Computed values

formula, case, method, remark, net charge of the adsorbed species by Bader analysis [e], Δφ on adsorption [eV]
Ir(CH2CHCH2)(CO)3(ads) on H-precovered Ir(211) with an H areal density of 5.5 × 10^14 cm⁻², 1.82 nm² cell, rev-vdW-DF2, an adsorbed state may be short-lived; it may split as it lands, -0.29, -0.17